We ran r2SCAN meta-GGA on Pt3Bi2Se2 (space group I213) (r2SCAN structure) and found that its Fermi velocity averaged over the Fermi surface is 6.71 ×10⁵ m/s.
When the reaction O-H* + Hf(NO3)4 → O-Hf(NO3)3* + HNO3 on hydroxylated monoclinic ZrO2 (-111) surface with a bridging OH density of 4.5 nm⁻² (1.33 nm² cell, gas at 10 Pa) is calculated with transition-state theory on HSE06-D3(BJ)//r2SCAN+rVV10 (remark: r2SCAN+rVV10 missed its lab check on sticking probabilities; a higher saddle may lie on the way; a lower path may exist; includes a rearrangement of the surface; the adsorbed molecule has a nearly broken bond; the saddle may be that of another motion), the log10 of the site-normalized net reaction rate in s⁻¹ at 150 °C, with competing channels neglected is -11.0, the log10 of the site-normalized net reaction rate in s⁻¹ at 250 °C, with competing channels neglected is -5.3, the log10 of the site-normalized net reaction rate in s⁻¹ at 350 °C, with competing channels neglected is -1.6 and the log10 of the site-normalized net reaction rate in s⁻¹ at 450 °C, with competing channels neglected is 0.7.
We ran r2SCAN+rVV10 on a bilayer of WSSe (Se-W-S from the bottom) on WSe2 sliding from AbA BcB to AbA CaC stacking (sites lettered from the bottom, anions in capitals, strained to a common lattice) (remark: not checked against measurements) and found that its cell parameter a is 3.268 Å, its in-plane strain εxx = εyy of the WSe2 layer is -1.06 %, its biaxial strain of the WSSe (Se-W-S from the bottom) layer is 0.97 %, its magnitude of the electrostatic potential step across a lone WSSe layer on this lattice is 0.706 V, its change in the electrostatic potential step (top vacuum minus bottom vacuum) is 81.8 mV and its switchable vertical polarization in 2D (half the absolute difference in areal dipole density between the two states) is 0.362 pC/m.
When a Xe atom (bonded to Ru of the surface) of reacted XeF2 (split into Xe (on Ru) and 2 × F (on Ru)) on pristine ruthenium (0001) substrate (coverage 0.99 per nm²) is calculated with PBEsol ΔSCF on r2SCAN+rVV10 geometries (remark: its lab check passed, but had no case like this; other products may be lower), the EB(Xe 3d5/2) (EF = 0, calibrated to one experimental line) is 669.98 eV.
We ran r2SCAN meta-GGA on NiAs-type scandium monotelluride (space group P63/mmc) (r2SCAN structure) (remark: without dispersion, so weakly bound layers or chains may lie too far apart) and found that its areal ballistic conductance for transport normal to the (0001) plane is 0.497 ×10¹⁵ S/m², its areal ballistic conductance for transport normal to the (10-10) plane is 0.291 ×10¹⁵ S/m², its areal ballistic conductance for transport normal to the (11-20) plane is 0.306 ×10¹⁵ S/m² and its areal ballistic conductance for transport normal to the (10-11) plane is 0.358 ×10¹⁵ S/m².
When the gas-phase reaction CH3CH(CH3)NCCHNC(CH3)CH3 → CH3C(CH3)NCHCN + CH3CHCH3 is calculated with ωB97M(2)//PBE0-D3(BJ) (remark: not checked against measurements), the 298 K enthalpy of reaction is 190.0 kJ mol⁻¹.
When the reaction SiH3(g) + H* → SiH4(g) (abstraction by a radical) at a surface Ge atom next to Si on H-covered Si(001)-2×1 (2.36 nm² cell) is calculated with r2SCAN+rVV10, the ΔZPE of reaction (separated reactants → separated products) is 0.07 eV.
We ran HSE06-D3(BJ)//r2SCAN+rVV10 on the reaction Hf(CH3)* + F* + Al(CH3)3(g) → Hf(CH3)2* + AlF(CH3)2(g) at a top Hf atom (originally bonded to 5 F and 1 O) on amorphous HfO2 with 6.7 F per nm² (1.19 nm² cell) (remark: not checked against measurements; a state may be metastable; one patch of a glass that a learned potential made; the surface is metastable, as it has a lower form) and found that its reaction energy of the ligand's uptake is 0.53 eV.
We ran ωB97X-D3(BJ) on gaseous CoOCl2⁺ (quintet, rearranged, cation of: dichlorooxocobalt) and found that its d(Co–O) is 1.625 Å and its shortest Co–Cl interatomic distance is 2.372 Å.
When gaseous Sn(nBu)Cl3 (name: butyltrichlorotin) is calculated with ωB97M-V without VV10//ωB97X-D3(BJ), the dipole moment μ is 3.89 D.
We ran DD-PBE0 on one added water molecule (whole or as two hydroxyls) in amorphous In-Zn oxide (In:Zn = 5:1) (remark: a learned potential made the glass; not checked against measurements, and a related check on crystals missed) and found that its standard deviation over sites beside voids of the energy as two hydroxyls less that as the whole molecule is 0.38 eV.
When F in place of one Ni atom in the top plane of the ferromagnetic Ni(111) surface (F relaxes off the site) is calculated with r2SCAN+rVV10 on rescaled rev-vdW-DF2 geometries (remark: the same calculation in rev-vdW-DF2 missed its lab check on pure metals), the substitutional defect formation energy E_f (F source: gaseous HF − ½ H2, Ni sink: ferromagnetic solid Ni) is 0.36 eV and the ΔE_seg (this site minus the equivalent site at 4.0 Å depth) is -2.69 eV.
We ran rev-vdW-DF2 on Ir(C2H5)Cl2 adsorbed on Ir(111) (remark: some starts fell apart, so it may be short-lived) and found that its net charge of the adsorbed species by Bader analysis is -0.30 e, its work function shift on adsorption at 1 adsorbate per 1.03 nm² is -0.72 eV and its maximum harmonic vibrational wavenumber of the adsorbate is 3020 1/cm.
We ran ωB97M-V/C-PCM//B3LYP-D4 with no outer waters and a literature proton hydration energy on the aqueous [Co(SO4)(H2O)5]⁺/[Co(SO4)(H2O)5] redox couple (ligand, in any protonation state: sulfate) (remark: the same calculation in ωB97M-V/SMD missed its lab check) and found that its standard-state reduction potential referenced to SHE is 2.61 V.
When a Ga atom (bonded to 1 H at 1.59 Å and 3 N at 1.94 to 1.95 Å; 0.9 Å into the GaN from the interface) in a stack of Si3N4 on (1-100) GaN is calculated with PBEsol ΔSCF on HSE06 geometries (remark: atoms' shifts narrowly missed their lab check; one small model of the interface), the Ga 2p BE shift (reference: mean peak position inside the GaN) is 0.07 eV, the initial-state Ga 2p CLS (vs. GaN interior average) is 0.23 eV and the total minus initial-state Ga 2p core-level shift (both relative to the mean line inside the GaN) is -0.16 eV.
When an O atom (neighbours Zn at 1.96 Å (which has 4 O), Zn at 2.00 Å (5 O), In at 2.19 Å (6 O), In at 2.31 Å (6 O); H at 2.23 Å; 2.23 Å from the defect) at interstitial H (charge 0; as H on metal; nearest metals Zn at 1.7 Å, In at 2.1 Å, In at 2.5 Å, Zn at 2.9 Å and Zn at 3.0 Å) in amorphous In-Zn-O with In:Zn = 1:2 is calculated with r2SCAN meta-GGA (remark: a learned potential made the glass; the structure isn't a minimum in HSE06; this form is never the stable one in HSE06), the Fermi contact coupling A_iso of ¹⁷O is -43.0 MHz, the oxygen-17 principal hyperfine parameter A of smallest magnitude is -17.0 MHz, the intermediate-magnitude principal component of the oxygen-17 hyperfine interaction is -18.0 MHz and the ¹⁷O HFC tensor principal value of greatest magnitude is -95.0 MHz.
When the reaction Rh(cyclo[CCHCHCHCH])* → Rh* + cyclo[CCHCHCHCH]* on Rh(211) is calculated with harmonic transition-state theory on r2SCAN+rVV10//rev-vdW-DF2 (remark: the same calculation in rev-vdW-DF2 missed its lab check on barriers; the slab's lower magnetic state isn't used), the log10 of the forward rate constant in s⁻¹ at 200 °C is 2.6, the log10 of the forward rate constant in s⁻¹ at 300 °C is 4.4, the log10 of the forward rate constant in s⁻¹ at 400 °C is 5.7 and the common logarithm of the rate constant of the back reaction in s⁻¹ per site, at 300 °C and unit coverages is 3.7.
We ran r2SCAN ΔSCF on r2SCAN+rVV10 geometries on an O atom (bonded to H and C, and to Mo of the surface) of intact adsorbed MeOH on pristine molybdenum (110) substrate (coverage 0.89 per nm²) (remark: at best metastable, as a reacted form is lower) and found that its EB(O 1s) (EF = 0, calibrated to one experimental line) is 533.51 eV.
When EtOH adsorbed on GaN(0001), with OH on three in four of the top Ga atoms and H2O on the rest (coverage 0.95 per nm², intact) is calculated with rev-vdW-DF2//r2SCAN+rVV10 (remark: not checked against measurements; the slab has an unscreened polarization field; the surface is metastable, as it has a lower form), the adsorption energy, negative when adsorption is favourable is -0.73 eV.
When an In atom (bonded to 5 O; to 6 O without the defect; 2.81 Å from the defect) at interstitial H (charge +1; as a hydroxyl; nearest metals In at 2.4 Å, In at 2.8 Å, In at 2.8 Å, In at 2.9 Å and Ga at 3.0 Å) in amorphous In-Ga-Zn oxide (In:Ga:Zn = 4:1:1) is calculated with r2SCAN meta-GGA (remark: such values missed their lab check, which had only other elements; a learned potential made the glass), the ¹¹⁵In nuclear quadrupole coupling constant (C_Q) is 360 MHz and the asymmetry parameter η of the electric field gradient tensor is 0.06.
When a Ga atom (bonded to 4 O; 2.78 Å from the defect) at interstitial H (charge -1; as a hydroxyl; nearest metals Ga at 2.6 Å, Ga at 2.6 Å, Ga at 2.7 Å, Ga at 2.8 Å and Ga at 2.8 Å) in amorphous In-Ga-O with In:Ga = 1:5 is calculated with LAK on r2SCAN geometries (remark: such values missed their lab check; a learned potential made the glass; metals trap two of the electrons, and in HSE06 such forms are almost never as stable as charge +1; includes a lasting rearrangement of the glass), the ⁷¹Ga QCC (C_Q) is 24.2 MHz.
When the gas-phase dissociation AlF3(py)⁺ → AlF3 + pyridine⁺ (py: pyridine) is calculated with ωB97M-V//ωB97X-D3(BJ) (remark: not checked against measurements), the energy of dissociation at 0 K is 0.39 eV.
When Al0.67Sc0.33N (wurtzite), B content 16.7% of cation sites ((0001) film at -1% biaxial strain, one quasi-random Al24Sc16B8N48 cell, uniform polarization reversal through the layered hexagonal structure) is calculated with DFT-LDA, the Ps = ΔP/2 along the c axis is 106.3 μC/cm2.
We ran B2GP-PLYP-D3(BJ)//ωB97X-D3(BJ) on the gas-phase dissociative ionization e⁻ + InMe2Br → InMeBr⁺ + CH3 + 2 e⁻ (remark: not checked against measurements) and found that its Eth (thermochemical, 0 K) is 9.37 eV.